| Compound | Space group | Method | B_0 [GPa] |
|---|---|---|---|
| LiSiGeAs3 | Cc | PET-MAD-S 1.6 (machine-learned potential) | 49 |